compound; symmetry; method; C44 [GPa]; polycrystalline Poisson's ratio ν (Hill average); longitudinal sound speed in the polycrystalline material [km/s]; transverse sound velocity vt of the polycrystalline aggregate [km/s]; θD from elastic constants [K]
AuNiSb; F-43m, cubic; HSE06; 17.83; 0.427; 3.580; 1.274; 164.1